LAK predicts that AgNO$_3$ (R3m, rhombohedral) (with the lattice vectors of KNO$_3$) (remark: doubtful: it relaxed to a cell whose proportions differ from the given one's by over 8%) has an effective mass of electrons of 0.71 mₑ.
r2SCAN+D3(BJ) gives a 2D slab of Al$_3$Se$_2$S (remark: doubtful) an effective mass of electrons of 0.52 mₑ.